Simulation summary

At the AK13 level, In3Sc2N5 (indium scandium nitride) (C2/m, monoclinic) (+2% strain applied along the [001] axis) shows a hole mass (harmonic mean over directions) of 0.533 m_e.
According to r²SCAN, ZrSiO4 (Pmmm, orthorhombic) has a formation energy of -2.98 eV per atom. Measurements on ZrSiO4 (zircon, I41/amd) find a formation enthalpy of -2031.5 kJ/mol (298 K).